When tetragonal Cu2GaAlS4 (space group #82) is calculated with MS-B86bl, the formation energy is -0.62 eV per atom.
When trigonal Sn3SSe5 (space group #156) is calculated with optB88-vdW, the formation energy is -0.36 eV per atom.
When Cu2Si (space group P-62m) is calculated with HSE06, the formation energy is 0.01 eV per atom.
We ran MACE-MPA-0 (machine-learned potential) on orthorhombic Cd2ZnSSe2 (space group #44) and found that its formation energy is -0.66 eV per atom.
We ran r2SCAN on monoclinic ordered Ga0.5Al0.5N (space group #12) and found that its formation energy is -0.98 eV per atom.
We ran PET-MAD-S 1.6 (machine-learned potential) on monoclinic K3Bi3TeS2Se3 (space group #8) and found that its formation energy is -0.90 eV per atom.
When rhombohedral Cs5H4F (space group #166) is calculated with r2SCAN, the formation energy is -0.78 eV per atom.
We ran r2SCAN on tetragonal LaCo2In2B (space group #123) and found that its formation energy is -0.22 eV per atom.
When monoclinic Pd10ZnAg (space group #12) is calculated with PBEsol, the formation energy is -0.12 eV per atom.
When CuAuAgIn (space group I-4m2) is calculated with r²SCAN+rVV10, the formation energy is -0.07 eV per atom.
When TiIrAgGa (space group F-43m) is calculated with RPA@r²SCAN, the formation energy is -0.37 eV per atom.
When monoclinic HfW2ZrSi4 (space group #6) is calculated with TM (remark: doubtful: it includes the strain energy of another functional's geometry), the formation energy is -0.58 eV per atom.
We ran LDA on trigonal ZnH2CdO2Cl2 (space group #156) (remark: doubtful: it includes the strain energy of another functional's geometry) and found that its formation energy is -1.33 eV per atom.
We ran PET-OMat-S+D3(BJ) (machine-learned potential) on orthorhombic Bi2Se5 (space group #43) and found that its formation energy is -0.10 eV per atom.
We ran r2SCAN on Sc3N2 (space group R-3m) and found that its formation energy is -1.74 eV per atom.
We ran PET-OMat-S (machine-learned potential) on orthorhombic Mo2SnPb3 (space group #42) and found that its formation energy is 0.32 eV per atom.
When tetragonal CaMgZn2Al (space group #119) is calculated with SOGGA, the formation energy is -0.17 eV per atom.
We ran PET-OMAD-S (machine-learned potential) on monoclinic Na4Pt2S2TeSe (space group #8) and found that its formation energy is -0.76 eV per atom.
We ran PBEsol on orthorhombic NiPd3O4 (space group #69) (remark: doubtful: two programs disagree under PBEsol) and found that its formation energy is -0.62 eV per atom.
When cubic ZrAgIn (space group #216) is calculated with MACE-MPA-0 (machine-learned potential), the formation energy is 0.00 eV per atom.
We ran AM05 on HgPbCl6 (space group R-3) (remark: doubtful: it includes the strain energy of another functional's geometry) and found that its formation energy is -0.53 eV per atom.
We ran r²SCAN+SOC on YCdCu (space group I4mm) and found that its formation energy is -0.18 eV per atom.
We ran PET-OMat-S (machine-learned potential) on CsRb2InCl4 (space group P2/m) and found that its formation energy is -1.81 eV per atom.
When tetragonal HfCuGa2 (space group #123) is calculated with r2SCAN, the formation energy is -0.40 eV per atom.